{"formula": "(100)-oriented VNbO₄ surface", "sg": "Imm2", "case": "8.0 Å film", "xc": "PBEsol", "net spin moment [μB/atom]": 0.3}
{"formula": "ZrTaSnS₆", "sg": "Cm", "case": "two-dimensional (2D) nanosheet, 1 layer", "xc": "PBE+D3(BJ)", "near-Fermi-level density of states (DOS, window half-width ≈ 0.2 eV) [states/eV per atom]": 0.243}